compound; case; functional; remark; (+2/+1) charge transition level above the VBM of 4H-SiC [eV]; (+1/0) charge transition level above the VBM of 4H-SiC [eV]; (0/-1) charge transition level above the VBM of 4H-SiC [eV]
interstitial carbon near the interfaces of SiO2 on the polar basal faces of 4H-SiC; 2.4 Å into the 4H-SiC from interface 2, the C face, (000-1), of 4H-SiC against SiO2, bonded to 2 C at charge +2, bonded to 2 C + 2 Si at charge -2; TASK; "one site in one model; the same calculation in HSE06 missed its lab check"; 0.95; 1.17; 2.49